Relaxed structures from a DFT study of interstitial H near the interface of amorphous La2O3 on amorphous HfO2

They can include metastable forms and reference structures, such as a clean host or a free molecule. Learned potentials proposed many of the starting structures, and made any amorphous part.

A periodic cell (HHf40La36O134, charge -2, net moment 1 μB), relaxed in r2SCAN:
211
Lattice="11 0 0 0 11 0 0 0 24.8596" pbc="T T T"
La 1.965 9.16 0.081
La 1.224 4.696 0.33
O 4.423 6.167 0.287
Hf 9.661 7.109 0.342
O 8.267 2.182 0.379
O 0.579 7.354 0.87
La 7.611 10.555 0.927
O 0.716 10.823 0.871
La 4.329 1.958 1.098
O 8.851 8.512 1.441
O 0.304 3.022 1.5
La 7.55 4.375 1.469
O 5.887 8.563 1.588
O 9.483 5.627 1.726
O 2.878 8.534 2.049
O 5.946 0.588 2.226
O 3.63 3.833 2.339
La 3.999 6.041 2.841
La 0.693 0.808 2.962
O 6.327 5.72 3.031
O 3.196 0.857 3.134
La 4.518 9.797 3.216
O 9.415 0.145 3.294
La 0.755 7.972 3.317
La 7.65 7.707 3.405
O 8.121 3.489 3.531
La 10.544 4.288 3.68
O 1.526 5.877 3.756
La 7.492 1.242 3.967
O 9.696 7.851 4.444
La 3.379 2.812 4.527
O 6.565 9.431 4.469
O 1.057 10.033 4.459
O 0.876 2.578 4.557
O 3.858 8.174 4.936
O 4.221 4.961 5.027
O 5.709 2.285 5.208
La 6.535 4.521 5.316
La 9.826 10.066 5.658
O 7.274 6.701 5.78
O 9.921 4.411 5.851
O 8.394 0.841 6.068
La 2.609 10.56 6.218
La 2.55 6.433 6.314
O 0.615 7.698 6.496
La 5.645 8.289 6.52
La 9.552 6.593 6.626
O 2.759 1.952 6.721
La 0.344 2.669 6.947
O 5.083 10.532 7.106
O 0.504 10.908 7.168
La 6.642 1.321 7.446
O 1.586 4.574 7.622
O 9.059 8.855 7.639
O 6.294 3.651 7.812
O 3.016 8.805 7.767
O 4.223 5.906 7.861
La 3.824 3.522 8.235
H 8.733 2.482 8.418
La 0.618 8.889 8.527
O 9.586 6.001 8.922
O 5.868 8.168 9.05
O 0.578 2.386 9.34
La 4.364 10.02 9.33
La 7.822 4.638 9.51
O 7.269 0.197 9.57
O 4.415 1.427 9.558
La 8.014 8.952 9.705
La 0.553 4.952 9.975
La 3.993 6.636 9.97
O 1.705 7.145 10.006
O 2.084 10.328 10.016
La 9.693 1.089 10.138
O 2.908 4.152 10.378
O 10.215 9.646 10.372
La 2.141 1.441 10.732
O 9.412 3.553 10.723
O 5.959 4.051 11.107
La 6.09 1.736 11.311
O 7.797 6.022 11.648
O 3.945 8.591 11.566
La 1.326 8.837 11.754
O 8.358 1.199 12.101
O 0.125 1.344 12.213
O 4.476 5.898 12.331
O 10.823 7.046 12.346
O 7.63 9.546 12.306
O 3.873 1.665 12.396
O 0.981 4.631 12.466
La 3.191 3.947 12.779
Hf 6.416 5.155 12.792
La 9.679 3.245 12.953
La 8.698 7.674 13.05
O 2.09 10.713 13.203
Hf 4.274 7.71 13.325
O 7.222 3.314 13.351
O 6.046 0.759 13.614
O 2.265 7.462 13.569
Hf 8.065 10.973 13.595
O 6.267 7.212 13.674
Hf 0.772 6.153 13.839
Hf 3.901 0.374 14.029
O 9.896 9.844 14.019
Hf 0.457 0.547 14.091
O 4.437 9.436 14.428
O 9.589 1.444 14.513
O 5.253 4.395 14.487
O 1.3 2.263 14.686
O 10.641 4.556 14.771
O 7.934 5.815 14.766
O 2.408 5.016 14.913
Hf 6.31 2.472 14.957
O 10.332 7.228 15.01
O 4.22 2.017 15.079
O 7.681 8.986 15.41
O 4.486 7.045 15.477
O 7.507 0.777 15.677
Hf 6.602 7.119 15.738
O 2.749 10.906 15.887
O 8.127 3.322 16.039
Hf 1.155 3.703 16.044
Hf 9.757 8.929 16.018
Hf 4.155 4.906 16.131
Hf 9.385 5.436 16.138
O 10.988 10.891 16.084
Hf 3.967 9.114 16.423
O 5.159 0.018 16.477
Hf 9.337 1.387 16.593
O 5.528 2.986 16.893
O 2.961 3.419 16.895
O 0.392 5.657 16.92
O 8.629 7.172 16.999
Hf 6.87 10.248 17.034
Hf 3.782 1.505 17.181
O 10.717 2.808 17.203
O 5.966 5.573 17.203
O 2.26 8.342 17.153
O 5.788 8.449 17.205
O 8.887 10.443 17.426
O 3.355 6.039 17.649
Hf 1.422 10.322 17.554
O 10.882 8.753 17.676
Hf 7.192 3.606 17.877
O 8.787 4.882 18.046
O 1.858 1.356 18.073
O 8.097 1.818 18.234
Hf 1.419 6.679 18.283
O 3.525 10.302 18.255
O 1.43 4.499 19.008
Hf 4.874 6.27 18.956
O 6.261 10.34 18.971
O 4.622 1.68 19.148
Hf 0.567 2.603 19.218
Hf 8.9 6.523 19.192
O 8.502 8.494 19.187
Hf 9.971 9.967 19.284
O 10.245 1.004 19.582
O 1.074 10.066 19.559
O 6.877 6.519 19.665
O 10.864 6.955 19.68
O 4.482 4.583 19.843
O 7.04 3.379 19.863
Hf 4.473 10.775 19.95
O 2.721 6.677 20.084
O 4.821 7.975 20.065
Hf 6.743 8.672 20.154
O 9.92 3.363 20.323
Hf 8.482 1.806 20.42
Hf 5.271 2.837 20.787
Hf 2.441 4.697 20.796
O 8.405 10.659 20.779
O 1.738 2.617 20.859
O 3.191 9.669 21.232
O 9.075 5.88 21.299
O 10.35 9.111 21.27
O 5.749 9.968 21.413
O 0.667 5.215 21.523
Hf 1.227 9.934 21.494
O 4.13 1.071 21.657
O 6.709 1.676 21.673
Hf 3.635 7.658 21.83
O 7.576 7.951 21.82
Hf 10.831 7.029 21.943
O 3.737 3.519 22.011
Hf 10.116 4.048 22.272
O 6.124 4.245 22.3
O 9.108 2.182 22.438
O 1.556 8.117 22.445
Hf 7.361 5.947 22.49
Hf 8.586 9.567 22.534
O 3.003 5.86 22.584
O 1.087 0.466 22.682
O 5.39 6.695 22.679
Hf 2.484 2.023 22.803
Hf 4.995 10.709 23.128
O 0.65 3.137 23.371
O 8.394 4.391 23.414
O 9.732 8.089 23.392
Hf 7.247 2.566 23.507
Hf 4.509 4.783 23.595
O 10.611 5.741 23.674
O 4.12 8.816 23.669
O 6.696 9.437 23.849
O 9.067 10.751 23.976
O 3.356 0.578 24.129
O 6.046 0.989 24.21
O 3.076 3.397 24.355
O 7.428 6.621 24.446
La 10.479 1.44 24.562
Hf 5.692 7.751 24.653
O 5.843 3.63 24.766

A periodic cell (HHf40La36O134, charge -1), relaxed in r2SCAN:
211
Lattice="11 0 0 0 11 0 0 0 24.8596" pbc="T T T"
La 1.985 9.188 0.084
La 1.249 4.716 0.295
O 4.446 6.167 0.288
Hf 9.676 7.118 0.335
O 8.29 2.183 0.36
O 0.596 7.37 0.842
La 7.643 10.556 0.948
O 0.73 10.842 0.882
La 4.359 1.963 1.115
O 0.366 3.019 1.46
La 7.548 4.394 1.466
O 8.888 8.508 1.464
O 5.912 8.581 1.586
O 9.515 5.614 1.68
O 2.899 8.577 2.045
O 5.996 0.606 2.241
O 3.732 3.837 2.353
La 4.034 6.074 2.869
La 0.738 0.822 2.975
O 3.234 0.866 3.144
O 6.383 5.753 3.053
La 4.554 9.812 3.232
O 9.439 0.164 3.282
La 0.754 7.997 3.295
O 8.117 3.482 3.498
La 7.699 7.737 3.457
La 10.608 4.332 3.607
O 1.596 5.917 3.702
La 7.543 1.263 3.994
O 0.923 2.606 4.547
La 3.417 2.842 4.528
O 9.739 7.87 4.496
O 6.629 9.493 4.507
O 1.106 10.026 4.471
O 3.946 8.127 4.907
O 4.271 4.971 5.043
O 5.736 2.295 5.23
La 6.602 4.527 5.287
O 9.952 4.519 5.685
La 9.856 10.123 5.667
O 7.298 6.705 5.8
O 8.539 1.051 6.156
La 2.644 10.629 6.229
La 2.596 6.455 6.327
La 5.676 8.28 6.536
O 0.605 7.583 6.612
O 2.809 1.989 6.735
La 9.529 6.566 6.732
La 0.323 2.775 6.918
O 5.082 10.523 7.108
O 0.566 10.904 7.172
La 6.607 1.277 7.408
O 9.017 8.993 7.522
O 1.644 4.586 7.633
O 3.04 8.785 7.748
O 6.434 3.591 7.886
O 4.282 5.885 7.877
La 3.888 3.514 8.228
H 9.824 4.334 8.239
La 0.675 8.903 8.52
O 5.868 8.168 9.084
O 9.06 6.683 9.157
O 0.533 2.373 9.327
La 4.38 10.004 9.355
O 7.389 0.421 9.533
O 4.436 1.418 9.541
La 7.792 4.783 9.556
La 8.124 8.797 9.614
La 0.603 4.894 9.894
La 3.989 6.626 9.975
O 1.701 7.091 9.977
O 2.123 10.313 10.008
La 9.679 0.987 10.178
O 2.84 4.086 10.351
O 10.276 9.646 10.384
O 9.136 3.323 10.625
La 2.127 1.443 10.68
O 5.876 4.117 11.097
La 6.141 1.777 11.279
O 3.929 8.581 11.571
La 1.323 8.841 11.757
O 7.992 5.712 11.918
O 8.355 1.141 12.16
O 0.093 1.359 12.22
O 4.402 5.885 12.347
O 7.631 9.485 12.334
O 3.848 1.642 12.371
O 0.932 4.644 12.421
O 10.82 7.101 12.361
La 3.133 3.912 12.767
Hf 6.348 5.097 12.83
La 9.556 3.271 12.887
La 8.683 7.615 13.074
O 2.03 10.69 13.235
O 7.137 3.243 13.345
Hf 4.247 7.693 13.325
O 6.008 0.716 13.609
O 2.245 7.472 13.589
Hf 8.017 10.919 13.619
O 6.246 7.152 13.66
Hf 0.751 6.159 13.82
Hf 3.857 0.354 13.989
Hf 0.391 0.583 14.095
O 9.868 9.873 14.119
O 4.426 9.427 14.432
O 5.214 4.356 14.497
O 9.59 1.525 14.568
O 1.37 2.249 14.631
O 10.607 4.555 14.736
O 2.395 5.011 14.885
O 7.903 5.809 14.883
Hf 6.272 2.403 14.968
O 10.319 7.23 15.022
O 4.191 1.964 15.082
O 7.657 8.938 15.446
O 4.471 7.045 15.482
O 7.495 0.743 15.673
Hf 6.567 7.099 15.745
O 2.742 10.85 15.921
Hf 1.136 3.681 15.959
O 8.066 3.297 16.064
Hf 4.127 4.875 16.128
Hf 9.733 8.921 16.052
O 10.995 -0.001 16.188
Hf 9.409 5.428 16.168
Hf 3.971 9.083 16.418
O 5.142 0.004 16.515
Hf 9.292 1.429 16.656
O 5.453 2.998 16.883
O 2.914 3.415 16.881
O 0.416 5.664 16.897
O 8.723 7.186 17.069
Hf 6.85 10.231 17.052
Hf 3.775 1.507 17.177
O 10.69 2.896 17.165
O 5.943 5.558 17.209
O 2.243 8.358 17.178
O 5.771 8.422 17.241
O 8.847 10.427 17.434
Hf 1.457 10.328 17.543
O 3.352 6.035 17.64
O 10.864 8.912 17.734
Hf 7.117 3.645 17.861
O 1.855 1.357 18.044
O 8.765 4.868 18.058
O 7.913 1.802 18.209
Hf 1.437 6.611 18.296
O 3.498 10.291 18.282
O 1.435 4.504 19.005
Hf 4.851 6.253 18.962
O 6.267 10.311 18.998
O 10.135 1.034 19.138
O 4.625 1.678 19.146
Hf 0.587 2.624 19.161
Hf 8.897 6.516 19.187
O 8.481 8.501 19.23
Hf 9.869 9.997 19.329
O 6.86 6.506 19.647
O 0.949 10.275 19.563
O 10.865 6.952 19.653
O 4.47 4.554 19.828
O 7.048 3.417 19.868
Hf 4.486 10.779 19.951
O 2.726 6.64 20.093
O 4.792 7.944 20.082
Hf 6.696 8.619 20.164
Hf 8.454 1.847 20.349
O 9.954 3.294 20.306
O 1.739 2.596 20.83
Hf 5.275 2.835 20.788
Hf 2.443 4.673 20.817
O 8.493 10.743 20.791
O 10.352 9.107 21.248
O 3.171 9.646 21.172
O 9.076 5.855 21.284
O 5.757 9.949 21.42
O 0.656 5.204 21.494
Hf 1.238 9.934 21.477
O 6.723 1.671 21.636
O 4.14 1.054 21.66
Hf 3.625 7.639 21.849
O 7.582 7.941 21.812
Hf 10.829 7.019 21.933
O 3.743 3.502 22.014
Hf 10.12 4.035 22.266
O 6.13 4.238 22.295
O 9.106 2.186 22.41
O 1.55 8.112 22.431
Hf 7.367 5.94 22.492
Hf 8.576 9.57 22.549
O 2.991 5.839 22.598
O 1.098 0.436 22.682
O 5.389 6.684 22.676
Hf 2.497 2.01 22.808
Hf 5.015 10.712 23.136
O 0.668 3.13 23.342
O 8.406 4.392 23.413
O 9.719 8.084 23.371
Hf 7.272 2.561 23.495
Hf 4.526 4.773 23.609
O 10.623 5.743 23.649
O 4.131 8.817 23.654
O 6.724 9.437 23.844
O 9.1 10.732 23.983
O 3.371 0.573 24.126
O 6.073 0.987 24.201
O 3.091 3.387 24.357
O 7.434 6.625 24.443
La 10.494 1.45 24.573
Hf 5.706 7.753 24.66
O 5.86 3.626 24.756

A periodic cell (HHf40La36O134, charge +1), relaxed in r2SCAN:
211
Lattice="11 0 0 0 11 0 0 0 24.8596" pbc="T T T"
La 1.976 9.16 0.087
La 1.218 4.691 0.316
O 4.42 6.162 0.287
Hf 9.672 7.113 0.344
O 8.269 2.165 0.367
O 0.594 7.348 0.858
La 7.603 10.549 0.909
O 0.721 10.82 0.881
La 4.358 1.95 1.095
O 8.877 8.521 1.449
O 0.303 3.026 1.517
La 7.582 4.361 1.451
O 5.908 8.569 1.578
O 9.497 5.64 1.737
O 2.899 8.533 2.063
O 5.991 0.598 2.252
O 3.675 3.811 2.357
La 4.027 6.017 2.825
La 0.746 0.795 2.969
O 6.362 5.718 3.04
O 3.235 0.834 3.165
La 4.554 9.79 3.217
La 0.786 7.962 3.311
O 9.475 0.148 3.398
La 7.694 7.708 3.398
O 8.15 3.479 3.535
La 10.576 4.266 3.684
O 1.554 5.873 3.797
La 7.551 1.24 3.993
La 3.423 2.798 4.53
O 9.731 7.846 4.476
O 6.616 9.434 4.508
O 1.095 10.012 4.476
O 0.926 2.577 4.565
O 4.257 4.963 5.034
O 3.877 8.219 5.009
O 5.741 2.273 5.242
La 6.583 4.517 5.271
La 9.87 10.086 5.667
O 7.323 6.673 5.801
O 9.96 4.354 5.906
O 8.5 0.938 6.178
La 2.673 10.512 6.202
La 2.625 6.404 6.316
O 0.691 7.641 6.538
La 5.712 8.288 6.522
La 9.611 6.57 6.58
O 2.772 1.966 6.757
La 0.402 2.616 6.927
O 5.072 10.502 7.132
O 0.591 10.873 7.171
La 6.59 1.247 7.403
O 9.085 8.842 7.638
O 1.569 4.553 7.744
O 6.446 3.58 7.883
O 4.298 5.823 7.911
O 3.086 8.747 7.855
La 3.843 3.486 8.273
La 0.721 8.88 8.507
O 9.351 6.259 8.979
O 5.956 8.116 9.075
O 0.173 2.283 9.38
La 4.384 10.022 9.391
La 7.616 4.75 9.498
O 7.319 0.531 9.593
O 4.366 1.408 9.555
La 8.217 8.334 9.653
H 10.125 2.996 9.944
La 0.633 5.101 9.989
La 4.067 6.673 9.969
O 1.749 7.123 10.019
O 2.071 10.344 10.038
La 9.532 0.594 10.325
O 2.794 4.011 10.381
O 10.245 9.389 10.434
O 9.349 3.493 10.487
La 2.026 1.463 10.714
O 5.93 4.099 11.091
La 6.074 1.752 11.307
O 7.711 6.137 11.57
O 3.942 8.599 11.566
La 1.336 8.843 11.794
O 8.334 1.253 12.193
O 0.058 1.215 12.253
O 4.447 5.897 12.322
O 10.794 7.02 12.321
O 7.746 9.623 12.308
O 3.796 1.623 12.366
O 0.933 4.6 12.433
La 3.165 3.912 12.804
Hf 6.4 5.205 12.801
La 9.716 3.162 12.941
La 8.695 7.726 13.085
O 7.244 3.379 13.343
Hf 4.245 7.704 13.33
O 2.049 10.683 13.259
O 6.028 0.794 13.622
O 2.236 7.449 13.564
Hf 8.048 0.006 13.688
O 6.244 7.236 13.665
Hf 0.731 6.147 13.829
Hf 3.876 0.382 14.021
Hf 0.448 0.516 14.202
O 9.898 9.864 14.152
O 4.41 9.439 14.418
O 5.229 4.412 14.455
O 9.581 1.468 14.588
O 1.287 2.291 14.614
O 10.582 4.549 14.729
O 7.907 5.851 14.765
Hf 6.297 2.518 14.942
O 2.382 5.018 14.881
O 10.319 7.237 15.009
O 4.182 2.04 15.053
O 7.643 9.004 15.409
O 4.46 7.058 15.47
O 7.472 0.82 15.701
Hf 6.572 7.137 15.737
O 2.69 10.89 15.895
Hf 1.123 3.71 15.991
O 8.068 3.377 16.067
Hf 4.131 4.894 16.117
Hf 9.352 5.41 16.137
Hf 9.708 8.901 16.079
O 10.982 0.014 16.24
Hf 3.948 9.091 16.402
O 5.095 0.024 16.453
Hf 9.285 1.431 16.721
O 5.452 3.046 16.858
O 2.91 3.434 16.877
O 0.373 5.661 16.883
O 8.637 7.182 17.005
Hf 6.813 10.278 17.032
Hf 3.765 1.538 17.167
O 10.675 2.907 17.168
O 5.937 5.587 17.188
O 2.221 8.368 17.165
O 5.758 8.46 17.204
O 8.814 10.416 17.43
O 3.334 6.038 17.621
Hf 1.45 10.331 17.568
O 10.847 8.899 17.748
Hf 7.098 3.678 17.881
O 1.857 1.373 18.044
O 8.759 4.883 18.059
O 7.868 1.821 18.208
Hf 1.412 6.603 18.287
O 3.491 10.295 18.258
O 1.416 4.5 18.991
Hf 4.825 6.255 18.957
O 6.249 10.318 18.98
O 10.096 1.042 19.058
O 4.623 1.685 19.127
Hf 0.576 2.622 19.164
Hf 8.882 6.503 19.212
O 8.474 8.487 19.217
Hf 9.844 9.998 19.325
O 6.837 6.503 19.63
O 0.919 10.312 19.573
O 10.854 6.935 19.653
O 4.457 4.55 19.817
O 7.04 3.434 19.881
Hf 4.469 10.783 19.94
O 2.712 6.636 20.075
O 4.776 7.946 20.072
Hf 6.682 8.617 20.146
Hf 8.431 1.85 20.349
O 9.944 3.273 20.314
O 1.721 2.598 20.834
Hf 5.257 2.837 20.785
Hf 2.429 4.673 20.812
O 8.49 10.748 20.781
O 10.338 9.094 21.241
O 3.152 9.644 21.155
O 9.059 5.843 21.284
O 5.743 9.95 21.401
O 0.642 5.191 21.5
Hf 1.221 9.932 21.48
O 4.122 1.052 21.647
O 6.705 1.667 21.631
Hf 3.613 7.638 21.841
O 7.566 7.933 21.796
Hf 10.823 7.009 21.939
O 3.728 3.5 22.013
Hf 10.108 4.024 22.277
O 6.117 4.227 22.307
O 9.083 2.181 22.414
O 1.538 8.107 22.432
Hf 7.354 5.933 22.502
Hf 8.571 9.554 22.535
O 2.986 5.837 22.58
O 1.081 0.431 22.686
O 5.38 6.678 22.68
Hf 2.479 2.006 22.806
Hf 4.997 10.705 23.119
O 0.645 3.117 23.362
O 8.393 4.383 23.43
O 9.708 8.074 23.373
Hf 7.253 2.555 23.488
Hf 4.506 4.765 23.608
O 4.114 8.813 23.643
O 10.609 5.732 23.661
O 6.701 9.428 23.83
O 9.08 10.726 23.967
O 3.361 0.571 24.12
O 6.054 0.979 24.197
O 3.073 3.381 24.36
O 7.423 6.618 24.451
La 10.476 1.427 24.573
Hf 5.689 7.742 24.647
O 5.845 3.623 24.772

A periodic cell (HHf40La36O134, net moment 1 μB), relaxed in r2SCAN:
211
Lattice="11 0 0 0 11 0 0 0 24.8596" pbc="T T T"
La 1.935 9.229 0.045
O 4.425 6.19 0.304
Hf 9.595 7.136 0.303
O 8.246 2.206 0.369
La 1.139 4.808 0.447
O 0.513 7.462 0.797
La 7.603 10.595 0.926
O 0.676 10.855 0.884
La 4.415 1.957 1.113
O 8.845 8.554 1.434
O 0.27 2.987 1.542
La 7.482 4.379 1.477
O 5.89 8.618 1.563
O 9.469 5.612 1.652
O 2.858 8.588 2.024
O 6.028 0.621 2.32
O 4.256 3.729 2.52
La 4.03 6.023 2.793
O 1.512 5.615 2.922
La 0.762 0.751 2.988
O 6.387 5.838 3.018
O 3.245 0.848 3.167
La 0.796 7.863 3.21
La 4.541 9.792 3.192
La 7.726 7.757 3.399
O 9.439 0.212 3.458
O 8.051 3.478 3.563
La 10.538 4.181 3.601
La 7.502 1.216 4.129
O 9.809 7.736 4.43
O 1.095 9.914 4.431
O 0.989 2.567 4.512
O 6.687 9.538 4.512
La 3.455 2.782 4.571
O 4.098 5.073 5.023
O 3.96 8.228 4.955
La 6.504 4.616 5.185
O 5.724 2.367 5.535
O 7.333 6.744 5.693
La 9.883 9.992 5.656
O 10.084 4.281 5.861
La 2.674 10.379 6.2
O 8.549 0.883 6.304
O 0.734 7.455 6.549
La 5.817 8.377 6.481
La 2.781 6.402 6.575
La 9.581 6.469 6.636
O 2.739 1.782 6.693
H 8.608 3.829 6.811
La 0.431 2.502 6.878
O 0.596 10.701 7.132
O 5.167 10.521 7.157
O 7.757 3.94 7.301
La 6.694 1.273 7.542
O 9.112 8.744 7.58
O 1.686 4.43 7.691
O 3.191 8.566 7.774
O 4.476 5.45 8.036
La 3.651 3.282 8.346
La 0.672 8.748 8.534
O 9.648 6.133 9.01
O 5.959 8.01 9.089
O 0.518 2.18 9.27
La 4.463 9.908 9.389
O 7.367 0 9.519
O 4.476 1.308 9.574
La 7.836 4.779 9.643
La 8.13 8.788 9.68
La 0.571 4.885 9.987
La 4.132 6.503 10.043
O 1.823 6.999 9.998
O 2.181 10.196 9.967
La 9.633 0.988 10.189
O 10.29 9.646 10.333
O 2.798 3.855 10.465
O 9.46 3.564 10.635
La 2.07 1.292 10.79
O 5.892 4.141 11.128
La 6.08 1.784 11.3
O 3.983 8.523 11.577
La 1.387 8.776 11.744
O 7.845 5.968 11.777
O 8.329 1.23 12.125
O 0.068 1.306 12.245
O 3.84 1.607 12.388
O 4.395 5.857 12.405
O 10.816 7.109 12.377
O 7.686 9.562 12.352
O 0.938 4.664 12.483
La 9.658 3.254 12.936
La 3.115 3.858 12.851
Hf 6.368 5.149 12.856
La 8.682 7.686 13.124
O 2.041 10.708 13.198
O 7.193 3.317 13.369
Hf 4.248 7.682 13.362
Hf 8.044 0.009 13.635
O 6.026 0.763 13.637
O 2.238 7.495 13.619
O 6.238 7.195 13.702
Hf 0.743 6.182 13.866
Hf 3.878 0.359 14.029
Hf 0.418 0.548 14.153
O 9.874 9.885 14.156
O 4.413 9.426 14.44
O 5.226 4.386 14.521
O 9.576 1.492 14.566
O 1.312 2.287 14.633
O 10.593 4.572 14.763
O 2.379 5.037 14.924
O 7.898 5.829 14.852
Hf 6.276 2.47 14.973
O 4.169 2.015 15.07
O 10.305 7.248 15.051
O 4.46 7.055 15.514
O 7.637 8.973 15.458
O 7.481 0.796 15.695
Hf 6.57 7.122 15.778
O 2.689 10.867 15.891
Hf 1.12 3.707 16.004
O 8.066 3.346 16.085
Hf 9.703 8.931 16.08
O 10.974 0.033 16.223
Hf 4.121 4.899 16.151
Hf 9.37 5.418 16.182
Hf 3.946 9.088 16.425
O 5.1 0.023 16.465
Hf 9.275 1.448 16.691
O 5.444 3.018 16.889
O 2.907 3.435 16.899
O 0.382 5.675 16.914
Hf 6.816 10.274 17.046
O 8.655 7.185 17.059
Hf 3.758 1.534 17.182
O 10.661 2.923 17.182
O 5.928 5.576 17.237
O 2.219 8.375 17.195
O 5.752 8.457 17.248
O 8.815 10.444 17.441
Hf 1.437 10.348 17.557
O 3.33 6.048 17.657
O 10.838 8.928 17.751
Hf 7.094 3.667 17.89
O 1.835 1.386 18.041
O 8.744 4.884 18.088
O 7.88 1.822 18.221
Hf 1.41 6.625 18.311
O 3.481 10.328 18.261
O 1.409 4.516 19.017
Hf 4.82 6.259 18.988
O 6.232 10.347 18.989
O 10.098 1.061 19.12
O 4.597 1.706 19.146
Hf 0.563 2.639 19.184
Hf 8.868 6.533 19.209
O 8.451 8.518 19.225
Hf 9.836 10.021 19.331
O 0.918 10.324 19.566
O 6.828 6.515 19.677
O 10.838 6.97 19.661
O 7.011 3.429 19.889
O 4.424 4.563 19.857
Hf 4.452 10.809 19.951
O 2.696 6.657 20.099
O 4.758 7.968 20.073
Hf 6.662 8.645 20.151
O 9.93 3.307 20.323
Hf 8.424 1.87 20.361
Hf 5.229 2.851 20.813
Hf 2.408 4.691 20.84
O 8.46 10.77 20.783
O 1.703 2.616 20.857
O 10.324 9.137 21.242
O 3.135 9.67 21.156
O 9.046 5.882 21.286
O 5.722 9.974 21.41
O 0.622 5.226 21.505
Hf 1.206 9.969 21.478
O 4.105 1.079 21.66
O 6.685 1.683 21.657
Hf 3.593 7.667 21.842
O 7.542 7.971 21.803
Hf 10.799 7.044 21.938
O 3.695 3.512 22.064
Hf 10.1 4.056 22.287
O 6.077 4.266 22.287
O 9.076 2.207 22.42
O 1.518 8.145 22.432
Hf 7.32 5.958 22.468
Hf 8.541 9.598 22.539
O 2.967 5.87 22.592
O 1.071 0.45 22.709
O 5.352 6.721 22.681
Hf 2.438 2.054 22.863
Hf 4.981 10.746 23.124
O 0.632 3.147 23.373
O 8.363 4.416 23.401
O 9.675 8.111 23.354
Hf 7.245 2.589 23.488
Hf 4.468 4.792 23.628
O 4.099 8.855 23.646
O 10.581 5.772 23.659
O 6.692 9.467 23.832
O 9.065 10.762 23.973
O 3.342 0.606 24.129
O 6.043 1 24.225
O 7.402 6.654 24.425
O 3.045 3.455 24.454
La 10.453 1.479 24.591
Hf 5.678 7.786 24.633
O 5.84 3.646 24.732
